| Crystal | Space group | System | Functional | Remark | Result |
|---|---|---|---|---|---|
| β-Si3N4 | P63/m | Gd on Si's site | r²SCAN with HSE06 band edges | 4f levels left out | transition level ε(0/-1) measured from the VBM 1.27 eV; transition level ε(0/-1) measured down from the CBM 4.50 eV |
| BiMgRuO6 | #163 | - | r²SCAN+SOC | - | orbital contribution to the Ru magnetic moment with spins oriented along [0.14 0 1] -0.016 μB; orbital contribution to the O magnetic moment with spins oriented along [0.14 0 1] 0.002 μB; Ru orbital moment for magnetization along [120] -0.011 μB; O orbital moment for magnetization along [120] 0.002 μB |
| BaCaPdAu | #160 | 197Au Mössbauer spectroscopy | r2SCAN | - | Au quadrupole splitting 0.66 mm/s; gold electric field gradient (Vzz) 6.25 ×10²¹ V/m²; EFG asymmetry parameter η at the Au site 0.00 |
| Cu(100)/single-layer PtS2 junction | - | - | r²SCAN+rVV10 | - | vacuum-level shift ΔE_vac upon sheet adsorption 0.579 eV |
| YAlSe3 | #36 | - | r²SCAN+rVV10 | - | rms displacement of Se along the a axis at 298 K 0.104 Å; rms displacement of Se along the b axis at 298 K 0.123 Å; u_rms,∥c(Se, 298 K) 0.110 Å |
| Ca2Rh3IrGe4 | P-4m2 | 193Ir Mössbauer spectrum | r2SCAN | - | Ir quadrupole splitting 0.61 mm/s; iridium electric field gradient (Vzz) 3.98 ×10²¹ V/m²; EFG asymmetry parameter η at the Ir site 0.00 |
| CaMg5Au2 | #71 | - | r2SCAN | - | Au quadrupolar coupling magnitude 115 MHz; Au NQR frequency ν_NQR (highest line) 59.2 MHz |
| MnPd5 | #189 | - | PBEsol | - | EPC constant λ for minority-spin electrons 0.26; electron–phonon transport coupling constant λtr for minority-spin carriers 0.26 |